DFT results

- InHfTaO6 in No. 163: r2SCAN indium 5s occupation number per atom 0.5, occupied In 5s band centre relative to the VBM -5.01 eV, indium 5p occupation number per atom 0.7, occupied In 5p band centre relative to the VBM -3.50 eV, hafnium 5d occupation number per atom 1.7, occupied Hf 5d band centre relative to the VBM -3.04 eV
- ZnGaSnSb3 in No. 44: r2SCAN+rVV10 zinc 3d occupation number per atom 10, centroid of the occupied Zn 3d PDOS (E_F = 0) -7.33 eV, gallium 4s occupation number per atom 1.2, centroid of the occupied Ga 4s PDOS (E_F = 0) -7.22 eV, gallium 4p occupation number per atom 2.0, tin 5s occupation number per atom 1.4
- RuCuZnAl in Pmmm: r2SCAN aluminum 3p occupation number per atom 2.4, centroid of the occupied Al 3p PDOS (E_F = 0) -4.45 eV
- orthorhombic ZnSb: r2SCAN+rVV10 zinc 3d occupation number per atom 10, occupied Zn 3d band centre relative to the VBM -7.52 eV, antimony 5s occupation number per atom 1.8, occupied Sb 5s band centre relative to the VBM -9.51 eV, antimony 5p occupation number per atom 4.0, occupied Sb 5p band centre relative to the VBM -2.87 eV
- Ba6NiAg2 in No. 14: r2SCAN barium 5p occupation number per atom 6.0, centroid of the occupied Ba 5p PDOS (E_F = 0) -14.46 eV, nickel 3d occupation number per atom 9.2, centroid of the occupied Ni 3d PDOS (E_F = 0) -1.61 eV, silver 4d occupation number per atom 9.9, centroid of the occupied Ag 4d PDOS (E_F = 0) -4.85 eV
- Ag3SbCl2F6 in No. 12: r2SCAN silver 4d occupation number per atom 9.9, occupied Ag 4d band centre relative to the VBM -1.77 eV, antimony 5s occupation number per atom 0.6, occupied Sb 5s band centre relative to the VBM -10.18 eV, antimony 5p occupation number per atom 0.8, occupied Sb 5p band centre relative to the VBM -7.07 eV
- Sc3Ni4As4 in Pm: r2SCAN scandium 3d occupation number per atom 1.9, centroid of the occupied Sc 3d PDOS (E_F = 0) -2.48 eV, nickel 3d occupation number per atom 8.9, centroid of the occupied Ni 3d PDOS (E_F = 0) -1.99 eV, arsenic 4s occupation number per atom 1.6, centroid of the occupied As 4s PDOS (E_F = 0) -11.81 eV
- La5RhGe2 in No. 55: r2SCAN lanthanum 5d occupation number per atom 2.1, centroid of the occupied La 5d PDOS (E_F = 0) -1.69 eV, lanthanum 4f occupation number per atom 0.2, centroid of the occupied La 4f PDOS (E_F = 0) -1.48 eV, rhodium 4d occupation number per atom 8.2, centroid of the occupied Rh 4d PDOS (E_F = 0) -2.81 eV
- Sr2MgRuO6 in No. 225: r2SCAN ruthenium 4d occupation number per atom 5.4, centroid of the occupied Ru 4d PDOS (E_F = 0) -5.10 eV, oxygen 2p occupation number per atom 5.1, centroid of the occupied O 2p PDOS (E_F = 0) -2.78 eV
- Sc2BiSb in No. 194: r2SCAN+rVV10 scandium 3d occupation number per atom 1.8, centroid of the occupied Sc 3d PDOS (E_F = 0) -2.12 eV, bismuth 6s occupation number per atom 1.7, centroid of the occupied Bi 6s PDOS (E_F = 0) -10.87 eV, bismuth 6p occupation number per atom 3.9, centroid of the occupied Bi 6p PDOS (E_F = 0) -2.32 eV
- CaAg2GeF8 in No. 10: r2SCAN fluorine 2p occupation number per atom 5.7, occupied F 2p band centre relative to the VBM -4.44 eV
- (O2)Bi2F6 in No. 64: r2SCAN+rVV10 bismuth 6s occupation number per atom 1.8, occupied Bi 6s band centre relative to the VBM -7.00 eV, bismuth 6p occupation number per atom 1.0, occupied Bi 6p band centre relative to the VBM -3.46 eV, oxygen 2p occupation number per atom 3.7, occupied O 2p band centre relative to the VBM -5.00 eV
- La4RhPS2 in No. 10: r2SCAN+rVV10 phosphorus 3p occupation number per atom 3.8, centroid of the occupied P 3p PDOS (E_F = 0) -2.50 eV, sulfur 3p occupation number per atom 4.6, centroid of the occupied S 3p PDOS (E_F = 0) -4.31 eV
- Y2ScGa2 in C2/m: r2SCAN yttrium 4d occupation number per atom 1.9, centroid of the occupied Y 4d PDOS (E_F = 0) -1.42 eV, scandium 3d occupation number per atom 1.7, centroid of the occupied Sc 3d PDOS (E_F = 0) -1.18 eV, gallium 4s occupation number per atom 1.2, centroid of the occupied Ga 4s PDOS (E_F = 0) -6.22 eV
- HfTiSi2O8 in I-4m2: r2SCAN oxygen 2p occupation number per atom 5.0, occupied O 2p band centre relative to the VBM -2.72 eV
- LaPd4In6 in No. 187: r2SCAN lanthanum 5d occupation number per atom 2.0, centroid of the occupied La 5d PDOS (E_F = 0) -2.19 eV, lanthanum 4f occupation number per atom 0.1, centroid of the occupied La 4f PDOS (E_F = 0) -1.59 eV, palladium 4d occupation number per atom 9.3, centroid of the occupied Pd 4d PDOS (E_F = 0) -3.22 eV
- Bi2WO6 in No. 36: r2SCAN oxygen 2p occupation number per atom 4.9, occupied O 2p band centre relative to the VBM -2.47 eV
- krausite (KFe(SO4)2·H2O): r2SCAN+U sulfur 3p occupation number per atom 1.2, occupied S 3p band centre relative to the VBM -6.05 eV, oxygen 2p occupation number per atom 4.9, occupied O 2p band centre relative to the VBM -3.04 eV
- La14ScSn in No. 123: r2SCAN lanthanum 5d occupation number per atom 2.3, centroid of the occupied La 5d PDOS (E_F = 0) -0.94 eV, lanthanum 4f occupation number per atom 0.1, centroid of the occupied La 4f PDOS (E_F = 0) -0.62 eV, scandium 3d occupation number per atom 1.5, centroid of the occupied Sc 3d PDOS (E_F = 0) -0.67 eV
- Mg3Cu2Al7 in R-3m: r2SCAN copper 3d occupation number per atom 9.7, centroid of the occupied Cu 3d PDOS (E_F = 0) -4.10 eV, aluminum 3p occupation number per atom 2.6, centroid of the occupied Al 3p PDOS (E_F = 0) -3.87 eV
- C14H11GdN2O11 in No. 2: r2SCAN+rVV10 gadolinium 4f occupation number per atom 7.0, occupied Gd 4f band centre relative to the VBM -2.25 eV, carbon 2p occupation number per atom 2.5, occupied C 2p band centre relative to the VBM -5.10 eV, oxygen 2p occupation number per atom 4.8, occupied O 2p band centre relative to the VBM -3.12 eV
- CrMnCo4 in No. 12: r2SCAN chromium 3d occupation number per atom 5.0, centroid of the occupied Cr 3d PDOS (E_F = 0) -2.76 eV, manganese 3d occupation number per atom 5.8, centroid of the occupied Mn 3d PDOS (E_F = 0) -2.68 eV, cobalt 3d occupation number per atom 7.8, centroid of the occupied Co 3d PDOS (E_F = 0) -2.72 eV
- Rh2IrAl3 in No. 123: r2SCAN rhodium 4d occupation number per atom 8.5, centroid of the occupied Rh 4d PDOS (E_F = 0) -3.66 eV, iridium 5d occupation number per atom 8.2, centroid of the occupied Ir 5d PDOS (E_F = 0) -4.05 eV, aluminum 3p occupation number per atom 2.1, centroid of the occupied Al 3p PDOS (E_F = 0) -5.16 eV
- SrIrGa in No. 187: r2SCAN iridium 5d occupation number per atom 8.4, centroid of the occupied Ir 5d PDOS (E_F = 0) -2.22 eV, gallium 4s occupation number per atom 1.4, centroid of the occupied Ga 4s PDOS (E_F = 0) -6.82 eV, gallium 4p occupation number per atom 2.3, centroid of the occupied Ga 4p PDOS (E_F = 0) -2.90 eV